Computed values

* Y4Mg7Ge6 in C2/m: r2SCAN meta-GGA average Y Bader charge 1.59 e, average Mg Bader charge 1.50 e, average Ge Bader charge -2.81 e
* Sr2As6O11 in P1: r2SCAN meta-GGA average Sr Bader charge 1.71 e, average As Bader charge 1.73 e, average O Bader charge -1.26 e
* Ti2Mn2Co2GeSi in P-4m2: r2SCAN meta-GGA average Ti Bader charge 1.31 e, average Mn Bader charge -0.25 e, average Co Bader charge -0.70 e, average Ge Bader charge -0.44 e, average Si Bader charge -0.27 e
* C2H8N2O7V2Zn2 in P21: r2SCAN+U+rVV10 average N Bader charge -1.17 e, average H Bader charge 0.24 e, average Zn Bader charge 1.36 e, average V Bader charge 2.28 e, average C Bader charge 0.33 e, average O Bader charge -1.08 e